formula, symmetry, case, method, remark, calculated bandgap [eV], experimental value
PtRh₂Se₅, C2/m, -, r2SCAN+rVV10, -, 0.00, -
ZnGa₂GeP₄, I-4, start: r²SCAN, GW (G0W0 from r2SCAN), -, 1.80, -
NbOBr₂F, Imm2, -, HSE, -, 2.39, -
Cs₃CdO₂(NO₃), P-1, -, r²SCAN, -, 2.36, -
Zn2HfO4, R-3m, -, r²SCAN, -, 2.56, -
SrLa₂CuO₅, Pnma, -, r²SCAN, -, 1.56, -
Tm₃ScS₆, Ia-3, -, DD-r2SCANH, 4f levels left out, 3.57, -
Y2Zn2O5, C2/m, -, r²SCAN, -, 2.85, -
Ba₃Sr₁₃Al₈Ru₈O₄₈, R3m, -, HSE, -, 1.89, -
SiB₂CS₂, R3m, -, HSE, -, 2.84, -
Al₂MoO₆, P-31m, -, HSE, -, 2.85, -
CsSrSb, P4/nmm, -, HSE, -, 1.97, -
Ba₃Sr₆La₆Al₆Re₄O₃₅, Immm, -, HSE, -, 2.66, -
Na₂CdZnBr₄, I-42m, -, HSE, -, 2.40, -
MgSiO3, R3c, -, r²SCAN, -, 6.44, "MgSiO3 (enstatite, Pbca): band gap 8.8 eV (300 K, normal-incidence specular reflectance)"
YCrNbO₇, R3m, -, r2SCAN+rVV10, -, 2.29, -